Simulation summary

r2SCAN+rVV10 predicts that Ta3TeI7 (P3m1) has a theoretical least direct gap with spin-orbit coupling of 0.61 eV. r2SCAN+rVV10 gives KCuHgBr4 (P21/m) a theoretical least direct gap with spin-orbit coupling of 1.12 eV. r2SCAN+rVV10 gives C3H10Cl2N2Pt (Pbcm) a theoretical least direct gap with spin-orbit coupling of 2.17 eV. r2SCAN+rVV10 gives C3H10I3NO3Pb (C2) a theoretical least direct gap with spin-orbit coupling of 2.01 eV. r2SCAN+rVV10 predicts that Sr2MgBi2 (Cmc21) has a theoretical least direct gap with spin-orbit coupling of 0.54 eV. r2SCAN gives Na2PbO3 (C2/m) a theoretical least direct gap with spin-orbit coupling of 1.86 eV. r2SCAN+rVV10 predicts that HfSe4Br2Cl4 (P-1) has a theoretical least direct gap with spin-orbit coupling of 1.50 eV. r2SCAN+rVV10 predicts that KNaAg2I4 (I222) has a theoretical least direct gap with spin-orbit coupling of 2.73 eV. r2SCAN predicts that Li3ReO4 (P2/c) has a theoretical least direct gap with spin-orbit coupling of 0.42 eV. r2SCAN+rVV10 gives CsLi2TaSe4 (Ama2) a theoretical least direct gap with spin-orbit coupling of 2.52 eV. r2SCAN+rVV10 predicts that Cs2Sn2ICl5 (Amm2) has a theoretical least direct gap with spin-orbit coupling of 1.05 eV. r2SCAN+rVV10 predicts that Pb2GeI6 (R-3m) has a theoretical least direct gap with spin-orbit coupling of 1.78 eV. r2SCAN+rVV10 gives RbLuTe2 (P63/mmc) a theoretical least direct gap with spin-orbit coupling of 2.16 eV. r2SCAN gives CsNa2TaO4 (I-42m) a theoretical least direct gap with spin-orbit coupling of 4.34 eV. r2SCAN+rVV10 gives Ba2ZnSbP (P21/m) a theoretical least direct gap with spin-orbit coupling of 0.62 eV. r2SCAN predicts that CsPa2F11 (Ibam) has a theoretical least direct gap with spin-orbit coupling of 4.33 eV.